Simulation summary

Si-site Mg at the (131) twin boundary in the C54 phase of TiSi2, substituting on the most compressed Si site, one solute atom per 0.73 nm², with a the shortest axis and c the longest
functional: r²SCAN
remark: not checked against measurements
segregation energy from substitutional solution in the TiSi2 bulk (negative when the solute is bound): -0.11 eV

substitutional Sb_Si at the coincidence-site interface of C54-structure TiSi2(001) with a graphene bilayer, substituting on the most open Si site, one solute atom per 0.59 nm², matched at 1:4 surface cells, rotated by 0.1°, graphene strained by -2.8% and -3.4%, with a the shortest axis and c the longest
functional: r2SCAN+rVV10
remark: not checked against measurements; an idealized interface, with no sites tried inside the graphene
segregation energy from substitutional solution in the TiSi2 bulk (negative when the solute is bound): -1.44 eV